Calculated properties

crystal & system & theory & remark & result \\
\hline
bare Si(100), with buckled dimers (p(2×2)) & band of the Mo-Cl stretch of Cl bonded to Mo (mixed with the motion of the slab's own bonds; one mode per cell) at the reacting site after the step MoO2Cl2 → MoO2Cl* + Cl*, 1.2 nm² cell & rev-vdW-DF2 & the product may have lower forms; less sure, as it couples to atoms that were held & harmonic frequency 375 cm⁻¹ \\
α-cristobalite SiO2(101) with a single-silanol density of 4.9 nm⁻² & band of the umbrella of CH3 bonded to C (6 modes per cell) at the reacting site after the step O-H* + Mo(NtBu)2(NMe2)2 → O-Mo(NtBu)2(NMe2)* + HNMe2, 1.6 nm² surface cell & rev-vdW-DF2 & such values missed their lab check in r2SCAN+rVV10; the product may have lower forms & ω_harm (intensity-weighted mean) 1337 cm⁻¹ \\
β-Si3N4 & O_N–C_Si pair, charge +1, Cs symmetry, local vibrational mode: the highest of 3, mainly a stretch of N-C & RPBE at r2SCAN's lattice & - & harmonic vibrational frequency 1284 cm⁻¹ \\
hydroxylated monoclinic HfO2(-111), with 2.3 terminal OH and 2.3 bridging OH per nm² & band of the bend of OH bonded to two Hf and Mo (the higher in wavenumber of 2 such; one mode per cell) at the reacting site after the step Mo(CO)6 → Mo(CO)5* + CO, 1.3 nm² cell & r2SCAN+rVV10 & such values missed their lab check in r2SCAN+rVV10; the product may have lower forms & harmonic frequency 1249 cm⁻¹; vibrational wavenumber in the harmonic approximation with hydrogen exchanged for deuterium 900 cm⁻¹ \\